LiGdPtSn in F4̄3m, no. 216 by DFT-r2SCAN → energy above hull (E_hull) 0.0 meV per atom, E_coh per atom 4.58 eV atom⁻¹, density ρ 10.35 g/cc, ΔEf with SOC -0.937 eV atom⁻¹